Task: estimate the HISS result for C_O with an additional F near the a-SiO₂/a-InGaZnO₄ interface, model 2 (at a depth of 2.0 Å in amorphous InGaZnO₄ from interface 1) (remark: one site in one model; a metastable level in HSE06; includes a wider rearrangement of the stack; the same calculation in HSE06 missed its lab check).
Answer: transition level above valence band of amorphous InGaZnO4 (+2/+1) 2.53 eV

Q: What does HISS give for a near-interface Ga vacancy with added H in an amorphous Al₂O₃/amorphous InGaZnO₄ stack (at a depth of 2.2 Å in amorphous InGaZnO₄ from interface 1) (remark: one site in one model; a metastable level in HSE06; the passivant doesn't stay bonded at the defect; includes a wider rearrangement of the stack; its depth differs with its charge; the same calculation in HSE06 missed its lab check)?
A: The transition level above valence band of amorphous InGaZnO4 (+2/+1) is 2.14 eV and the transition level above valence band of amorphous InGaZnO4 (+1/0) is 2.13 eV.